Rb2CuPdF6 (space group I4/mmm) | DFT (r2SCAN) | total magnetic moment per atom: 0.0 μB per atom
CuAgOS (space group P2$_1$/m) | DFT (r2SCAN) | total magnetic moment per atom: 0.0 μB per atom
FeMg$_2$EuH$_8$ (space group P$\bar{3}$m1) | DFT (r2SCAN) | total magnetic moment per atom: 0.6 μB per atom
FeYbRbSe$_3$ (space group Cmcm) | r2SCAN+rVV10 | total magnetic moment per atom: 0.0 μB per atom
AlFeTa$_4$ (space group P4/mcc) | DFT (r2SCAN) | total magnetic moment per atom: 0.0 μB per atom
ULiK$_2$Te$_4$ (space group P2/m) | r2SCAN+rVV10 | total magnetic moment per atom: 0.0 μB per atom
Ni4Pt15Cu (space group P4/mmm) | DFT (r2SCAN) | total magnetic moment per atom: 0.0 μB per atom
tetragonal La-1111 | DFT (r2SCAN) | total magnetic moment per atom: 0.0 μB per atom
RhCuRbCl$_6$ (space group C2) | r2SCAN+rVV10 | total magnetic moment per atom: 0.1 μB per atom
silver ferrite (space group C2/c) | r2SCAN+U | total magnetic moment per atom: 0.0 μB per atom
ScZrIn2 (space group Pmmm) | DFT (r2SCAN) | total magnetic moment per atom: 0.0 μB per atom
Pd4Pt4Au (space group I4/mmm) | DFT (r2SCAN) | total magnetic moment per atom: 0.3 μB per atom
In$_3$Y$_2$La$_3$ (space group Immm) | DFT (r2SCAN) | total magnetic moment per atom: 0.0 μB per atom
RhNi$_6$Ge (space group C2/m) | DFT (r2SCAN) | total magnetic moment per atom: 0.5 μB per atom
CsOsHCl6 (space group P-1) | r2SCAN+rVV10 | total magnetic moment per atom: 0.0 μB per atom
RaNi$_3$V$_2$O$_{10}$H$_2$ (space group R$\bar{3}$m) | r2SCAN+U | total magnetic moment per atom: 0.0 μB per atom
RhFe$_2$Ba$_3$O$_9$ (space group P$\bar{3}$m1) | r2SCAN+U | total magnetic moment per atom: 0.0 μB per atom
Y$_{15}$La$_4$Ca (space group P4/mmm) | DFT (r2SCAN) | total magnetic moment per atom: 0.0 μB per atom
GdZnInTe3 (space group Cmcm) | r2SCAN+rVV10 | total magnetic moment per atom: 0.0 μB per atom
Ga$_4$Co$_8$Fe$_3$Hf (space group R$\bar{3}$m) | DFT (r2SCAN) | total magnetic moment per atom: 1.0 μB per atom
CuCoSc$_6$ (space group I4/mmm) | DFT (r2SCAN) | total magnetic moment per atom: 0.0 μB per atom
Np$_2$AsON (space group P3m1) | DFT (r2SCAN) | total magnetic moment per atom: 1.2 μB per atom
Ni$_3$Sr$_4$O$_9$ (space group P321) | r2SCAN+U | total magnetic moment per atom: 0.0 μB per atom
Ni$_2$CoTi (space group I4/mmm) | DFT (r2SCAN) | total magnetic moment per atom: 0.4 μB per atom
CoAl2S4 (space group Fd-3m) | DFT (r2SCAN) | total magnetic moment per atom: 0.0 μB per atom
Np$_2$CrTl$_3$Te$_6$ (space group C2/m) | r2SCAN+rVV10 | total magnetic moment per atom: 0.9 μB per atom
InMnBrCl$_2$ (space group P2$_1$/m) | r2SCAN+U+rVV10 | total magnetic moment per atom: 0.0 μB per atom
FeV$_2$B$_2$ (space group P4/mbm) | DFT (r2SCAN) | total magnetic moment per atom: 0.0 μB per atom
LiFe(PO4)(OH) (space group P-1) | r2SCAN+U | total magnetic moment per atom: 0.0 μB per atom
PdV$_3$ (space group Cmmm) | DFT (r2SCAN) | total magnetic moment per atom: 0.0 μB per atom
VZr$_2$Te$_6$ (space group C2/m) | r2SCAN+rVV10 | total magnetic moment per atom: 0.0 μB per atom
IrNa$_2$Rb$_2$O$_4$ (space group P2$_1$/c) | DFT (r2SCAN) | total magnetic moment per atom: 0.0 μB per atom